{"compound": "α-cristobalite SiO2(101) with a single-silanol surface concentration of 4.9 × 10¹⁴ cm⁻²", "system": "reaction O-Sn(NMe2)2(OH)* + H2O → O-Sn(NMe2)(OH)2* + HNMe2 (co-reactant's ligand exchange; following O-H* + Sn(NMe2)4 → O-Sn(NMe2)3* + HNMe2 and then O-Sn(NMe2)3* + H2O → O-Sn(NMe2)2(OH)* + HNMe2; the grafted Sn is bonded to one O of the surface), A_cell = 1.63 nm²", "method": "transition-state theory on HSE06-D3(BJ)//r2SCAN+rVV10", "remark": "r2SCAN+rVV10 missed its lab check on barriers; the products lie above the transition state", "log10 of the rate of crossing the barrier in s⁻¹ (from the gas at 1 Torr, per free site, 100 °C)": 4.9, "log10 of the rate of crossing the barrier in s⁻¹ (from the gas at 1 Torr, per free site, 200 °C)": 3.9, "log10 of the rate of crossing the barrier in s⁻¹ (from the gas at 1 Torr, per free site, 300 °C)": 3.2, "log10 of the rate of crossing the barrier in s⁻¹ (from the gas at 1 Torr, per free site, 400 °C)": 2.8, "log10 of the rate constant of crossing the barrier in s⁻¹ (from the adsorbed state, 100 °C)": 7.0, "log10 of the rate constant of crossing the barrier in s⁻¹ (from the adsorbed state, 200 °C)": 8.1}